Calculated properties

Formula; System; Functional; Remark; Result
InGaZnO4 quenched into the amorphous state at 3 K ps⁻¹; O atom (bonded to 1 In, 1 Ga and 1 Zn at 1.82 to 2.01 Å), undefected host, quenched structure no. 8; DFT-r2SCAN; "such values missed their lab check; a learned potential made the glass"; "C_Q (e²qQ/h) of ¹⁷O 5.74 MHz; electric field gradient asymmetry parameter 0.33"
amorphous In-Ga-Zn oxide (In:Ga:Zn = 4:2:3); "O atom (bonded to 2 Ga and 2 Zn; 3.98 Å from the defect) at interstitial H (charge -1; as a hydroxyl; nearest metals Zn at 2.4 Å, Zn at 2.6 Å, Ga at 2.7 Å, In at 2.8 Å and In at 2.8 Å)"; LAK on r²SCAN geometries; "such values missed their lab check; a learned potential made the glass; metals trap two of the electrons, and in HSE06 such forms are almost never as stable as charge +1"; C_Q (e²qQ/h) of ¹⁷O -2.67 MHz
amorphous phase of In-Ga-Zn-O with 1:1:2 cation stoichiometry; "O atom (bonded to 2 In and 2 Zn; 3.80 Å from the defect) at interstitial H (charge -1; as H on metal; nearest metals In at 1.8 Å, In at 1.9 Å, Zn at 2.2 Å, Zn at 2.9 Å and Zn at 3.2 Å)"; HSE06 on r²SCAN geometries; "such values missed their lab check; a learned potential made the glass; usually not the lowest form at this charge; includes a lasting rearrangement of the glass"; C_Q (e²qQ/h) of ¹⁷O 2.77 MHz
amorphous In-Ga-Zn oxide (In:Ga:Zn = 2:1:2); "O atom (neighbours Zn at 1.95 Å (which has 4 O), Zn at 1.97 Å (5 O), Zn at 1.98 Å (3 O), In at 2.21 Å (4 O); 2.68 Å from the defect) at interstitial H (charge -1; as H on metal; nearest metals Zn at 1.6 Å, In at 2.0 Å, Zn at 2.8 Å, Zn at 3.5 Å and Zn at 3.6 Å)"; DFT-r2SCAN; "such values missed their lab check; a learned potential made the glass; usually not the lowest form at this charge"; "C_Q (e²qQ/h) of ¹⁷O 3.10 MHz; electric field gradient asymmetry parameter 0.60"
amorphous In-Ga-Zn oxide (In:Ga:Zn = 2:1:1); "O atom (bonded to 2 In, 1 Ga and 1 Zn; 2.79 Å from the defect) at an O vacancy holding one H (charge -1; as H on metal; the missing O was bonded to 1 In, 1 Ga and 1 Zn; nearest metals In at 2.2 Å, In at 2.6 Å, Ga at 3.3 Å, Zn at 3.6 Å and Ga at 3.8 Å)"; DFT-r2SCAN; "such values missed their lab check; a learned potential made the glass; it may ionize in a larger cell; metals trap two of the electrons, and in HSE06 such forms are almost never as stable as charge +1; includes a lasting rearrangement of the glass"; "C_Q (e²qQ/h) of ¹⁷O -1.11 MHz; electric field gradient asymmetry parameter 0.58"
non-crystalline Ga2O3; "O atom (bonded to 4 Ga; to 3 Ga without the defect; 3.07 Å from the defect) at an O vacancy holding one H (charge -1; as H on metal; the missing O was bonded to 3 Ga; nearest metals Ga at 1.1 Å, Ga at 1.6 Å, Ga at 2.5 Å, Ga at 3.1 Å and Ga at 3.4 Å)"; HSE06 on r²SCAN geometries; "such values missed their lab check; a learned potential made the glass; metals trap two of the electrons, and in HSE06 such forms are almost never as stable as charge +1"; C_Q (e²qQ/h) of ¹⁷O -2.36 MHz